Calculated properties

We ran r2SCAN meta-GGA on BaCaTi2O6 (space group Amm2) and found that its lattice parameter along the a axis is 7.797 Å, its b-axis length is 5.580 Å, its unit cell dimension c is 5.634 Å, its calculated density is 5.002 g/cm³ and its avg. NN distance rNN is 2.023 Å.